Calculated properties

HSE06-D3(BJ)//r²SCAN+rVV10 predicts that bis(1-dimethylamino-2-propoxo)nickel adsorbed on methylated amorphous SiO2 as a model for SiOCH, with 2.8 Si–CH3 nm⁻² and 1.4 OH nm⁻² (supercell area of 1.45 nm²) (remark: not checked against measurements; one patch of a glass that a learned potential made; the slab may have a lower form) has a molecular adsorption energy (negative if bound) of -1.45 eV.

transition-state theory on optB88-vdW//r²SCAN+rVV10 gives HfCl4 adsorbed on a full inhibitor layer of benzotriazole (bound by benzotriazole + OH* → C6H4N3* + H2O; 4.2 per nm²), less one molecule per cell, on amorphous HfO2 film surface with an areal OH density of 6.7/nm² (supercell area of 1.19 nm²) (remark: not checked against measurements; it binds more strongly between the inhibitors; one patch of a glass that a learned potential made; rates may be too high at low temperature; with estimated vibrations) a Arrhenius activation energy of molecular desorption (250 °C) of 1.14 eV, a log10 of the rate constant of molecular desorption in s⁻¹ (150 °C) of 5.3, a log10 of the rate constant of molecular desorption in s⁻¹ (250 °C) of 7.9 and a log10 of the rate constant of molecular desorption in s⁻¹ (350 °C) of 9.6.